Computed values

## F interstitial in 2:2:1 (In:Ga:Zn) amorphous In-Ga-Zn oxide, site where it relaxes to a fluoride ion in charge state -1, F coordinated to two In atoms at 2.13 and 2.14 Å, E$_F$ at the CBM, relative to ½F$_2$
HISS results
remark: a learned potential made the glass; not checked against measurements; one site in one model
ΔE$_f$ (charge -1): -3.81 eV

## Si$_2$N$_2$O glass, reaction Si-O + HBr → Si-Br + H-O of one molecule with one Si-O bond, one bond selected for low E$_{TS}$, r = 1.62 Å, θ(Si–O–Si) = 120°, nearest neighbors of attacked Si: 2 O and 2 N, of leaving O: 2 Si
rev-vdW-DF2 on r2SCAN+rVV10 geometries results
remark: barely checked against measurements; a learned potential made the glass; probably about 0.2 eV too low, to judge by coupled cluster on molecules; the attacked bond doesn't fully break; a higher saddle may lie on the way
saddle-point energy (isolated molecule + pristine glass taken as zero): 0.92 eV
activation energy E$_a$ from the lowest-energy pre-reaction state at the bond: 0.44 eV

## GaN (P63mc) with Mg on 6.25% of the Ga sites (2.7×10²¹ cm⁻³), periodic array of neutral dopants, at the undoped r2SCAN lattice, no spin-orbit coupling
HSE06 on r2SCAN geometries results
remark: this method missed its lab check
computed doped-minus-undoped band gap difference using the host-like band edges: -0.051 eV

## the gas-phase ion-pair formation e⁻ + NiCl2(AsH3) → NiCl2⁻ + AsH3⁺ + e⁻
r2SCAN-D4//ωB97X-D3(BJ) results
remark: not checked against measurements
thermochemical threshold E$_{th}$(0 K): 7.76 eV

## otherwise H-covered Ge/Si(001)-(2×1) with 1 ML Ge, reaction AsHC(CH3)3* → AsH2* + CH2C(CH3)2(g) (β-hydride elimination; the group's β H atom goes to the As atom that bore the alkyl) at the two atoms of one dimer (Ge-AsHC(CH3)3 and Ge-H), 2.36 nm² slab cell
rev-vdW-DF2//r2SCAN+rVV10 results
remark: not checked against measurements; a lower path may exist; a structure isn't fully relaxed
forward reaction barrier, E$_a$,fwd: 2.07 eV
activation energy of the reverse reaction starting from the adsorbed products: 1.17 eV

## gaseous NiCl2(thf), name: dichloro(tetrahydrofuran)nickel
PBE0-D3(BJ)//ωB97X-D3(BJ) results
remark: the singlet is spin-contaminated, so the true gap is probably about twice this
ΔE$_{elec}$(singlet − triplet): 0.56 eV

## (10$\bar{1}$0) 180° domain wall in wurtzite AlN, zigzag IDB*, +4% biaxial strain in the c-plane
PBEsol results
remark: not checked against measurements
areal energy density of the domain wall: 201 mJ/m²
domain-wall motion barrier per unit wall area: 300.8 mJ/m²
polarization change across the domain wall: 227.6 μC/cm2

## GaAl7N8 in Cm, Co on Al's site, an ordered alloy, on the 2a site with 4 N neighbours at a mean 1.90 Å
DD-RSH-CAM results
remark: this method missed its lab check
highest thermodynamically stable charge state: 1 e
lowest stable charge state: -1 e

## diamond cubic Si in Fd-3m, S on Si's site next to interstitial N, net spin 0 μB at charge +1 and 1 μB at charge 0
HSE06 results
remark: depends on the cell's size; from an extrapolated curve; such barriers missed their lab check, and real ones can be far lower
E$_b$,n (classical, CC diagram, q = +1 before capture): 0.00 eV

## single interstitial Cu atom in a-TiO$_2$, charge: +1, configurational average over supercells
PBEsol on r2SCAN geometries results
remark: not checked against measurements; a learned potential made the glass
energy barrier to migrate 10 Å from the most stable site: 0.92 eV

## B in place of one Ir atom in the top plane of the Ir(100) surface, B relaxes off the site
RPBE on rescaled rev-vdW-DF2 geometries results
remark: the same calculation in rev-vdW-DF2 missed its lab check on pure metals; the real surface reconstructs, unlike this one
substitutional incorporation energy (B source: gaseous BH$_3$ minus 3/2 H$_2$, Ir sink: crystalline Ir): -1.16 eV
impurity segregation energy, E(this site) − E(same site type 3.8 Å deep): -1.81 eV

## monoclinic HfO$_2$, complex of interstitial oxygen and interstitial oxygen, charge +2, C1 symmetry, atom: the defect's O with the shorter distance to its nearest O, with 2 O and 2 Hf as neighbours
r2SCAN results
on-site force constant along the stiffest axis (all other atoms fixed): 22.9 eV/Å²
middle eigenvalue of the on-site force-constant matrix with all other atoms held fixed: 15.0 eV/Å²
minimum principal value of the onsite force-constant tensor Φ$_{ii}$ (all other atoms clamped): 7.67 eV/Å²

## AuCu$_3$ in Pm$\bar{3}$m, slip by 1/2[1$\bar{1}$0] on the (111) plane, interplanar spacing at the slip plane 2.09 Å, 3% compressive strain normal to the slip plane, work against the constant normal stress included
r2SCAN results
slip vector magnitude: 2.640 Å

## elementary step CH$_3$CH$_2$NHCH$_3$* → CH$_3$CHNHCH$_3$* + H* at the Ni/Si-terminated (111) surface of NiSi
optB88-vdW//rev-vdW-DF2 results
remark: not checked against measurements
ΔE$_{rxn}$ (species adsorbed separately): -0.36 eV

## alpha-GaN, substitutional iridium on the gallium site, net magnetization 2 μB (q = 0), 3 μB (q = -1)
HSE06 results
remark: from an extrapolated curve; such barriers missed their lab check, and real ones can be far lower
classical hole capture barrier at charge -1 from the configuration coordinate diagram: 1.38 eV

## C at the (21-31) twin boundary in hcp Ru, interstitial, 3.21 solute atoms per nm²
r2SCAN + Landauer transport results
remark: this method missed its lab check on pure metals' clean boundaries; may not be converged
segregation-induced change in GB specific resistance: -0.055 fΩ m²
resistance-area product: 0.713 fΩ m²
⟨R⟩, average electron reflection probability: 51.9 %
G/A (Landauer): 0.7285 ×10¹⁵ S/m²

## interstitial H near the interface of monoclinic ZrO2(001) on amorphous SiO2, 6.3 Å into the amorphous SiO2 from interface 1, bonded to 1 O at charge +1, bonded to 1 Si at charge -1
HSE06 results
remark: one site in one model; its depth differs with its charge; this method missed its lab check
CTL (+1/-1) relative to the m-ZrO$_2$ VBM: 3.97 eV
(+1/-1) CTL below the CBM of m-ZrO$_2$: 1.24 eV
thermodynamic charge-state transition energy (+1/-1) measured from the valence band top of amorphous SiO$_2$: 4.52 eV
E$_c$ − E(+1/-1), amorphous SiO$_2$: 2.95 eV

## electron-impact cracking of ZnCl(OCH$_2$CF$_3$) gas to ZnCl⁺ + OCH$_2$CF$_3$ + 2e⁻
PBE0-D3(BJ)//ωB97X-D3(BJ) results
remark: not checked against measurements
thermochemical threshold E$_{th}$(0 K): 12.48 eV

## pair of neutral Y and Os atoms in vacuum, collision: head-on, energy: CM frame, electronic state: lowest found
scalar-relativistic ωB97M-V results
remark: not checked against measurements
minimum internuclear distance at a collision energy of 300 eV: 0.942 Å
minimum internuclear distance at a collision energy of 1000 eV: 0.707 Å
minimum internuclear distance at a collision energy of 3000 eV: 0.519 Å

## amorphous Si3N4 with 4.3 NH2 and 4.3 NH per nm², imidazole adsorbed, 1.16 nm² cell
transition-state theory on ωB97M-V//r2SCAN+rVV10 results
remark: not checked against measurements; one patch of a glass that a learned potential made; the slab has a lower form
Arrhenius parameter E$_a$ of molecular desorption at 250 °C: 0.84 eV
150 °C rate constant for desorption as the intact molecule, as log10(k/s⁻¹): 7.1
250 °C rate constant for desorption as the intact molecule, as log10(k/s⁻¹): 9.1
350 °C rate constant for desorption as the intact molecule, as log10(k/s⁻¹): 10.3
450 °C rate constant for desorption as the intact molecule, as log10(k/s⁻¹): 11.3

## α-quartz SiO$_2$(0001) with 9.7 OH per nm², all in geminal Si(OH)2 pairs, etch step (*O)2SiF2 + HF(g) → (*O)SiF3 + *OH (HF breaking the Si-O back bond), lateral cell area of 1.44 nm²
ωB97M-V//r2SCAN+rVV10 results
remark: not checked against measurements
adsorption energy before reaction (negative if bound): -0.64 eV
ΔE$_{rxn}$ (separated reactants → product): -0.11 eV
reaction energy relative to the separated reactants, at the most favorable site found: -0.37 eV

## one helium atom on free-standing single-layer hexagonal BN containing a single nitrogen vacancy, the relaxed defect's two sides differ, and one is called the upper
r2SCAN+rVV10 results
remark: r2SCAN+rVV10 missed its lab check on the few such cases measured
energy of the penetration transition state with respect to the free gas: 3.65 eV
adsorption energy (in its physisorption well on the upper side, negative if bound): -0.016 eV
barrier to pass through the sheet from its physisorption well on the upper side: 3.66 eV

## a-In–Ga–Zn–O with cation ratio In:Ga:Zn = 2:1:3, O atom (neighbours Ga at 1.80 Å (which has 4 O), In at 2.15 Å (5 O), In at 2.19 Å (5 O); 2.53 Å from the defect) at an O vacancy holding one H (charge +1; as H on metal; the missing O was bonded to 1 In, 2 Ga and 1 Zn; nearest metals Ga at 1.8 Å, Zn at 2.0 Å, Ga at 2.3 Å, In at 2.6 Å and In at 3.3 Å)
r2SCAN results
remark: not checked against measurements; a learned potential made the glass; without the cell's charged background, about 0.2 eV higher per unit of positive charge; with the core hole its sign may differ
O 1s binding energy shift without final-state effects, relative to the O average in the defect-free film: -0.27 eV
initial-state ΔBE(O 1s) vs. the same atom without the defect: 0.35 eV

## organosilicate glass (SiCOH) with CH3/Si = 1 (Si$_{22}$C$_{22}$O$_{33}$H$_{66}$ model), reaction Si-O + HCl → Si-Cl + H-O of one molecule with one Si-O bond, at one 1.64 Å bond picked for a low transition state, with the attacked Si bonded to O at 1.61, O at 1.64, O at 1.64 and C at 1.84 Å, and the leaving O to 2 Si at an angle of 127° to the bond
transition-state theory on r2SCAN+rVV10 results
remark: not checked against measurements; the glass is a bond-switching model; rough, as the saddle's unstable mode wasn't resolved; no tunnelling or back reaction
base-10 logarithm of the ZPE-inclusive rate prefactor in s⁻¹ at 900 °C: 11.4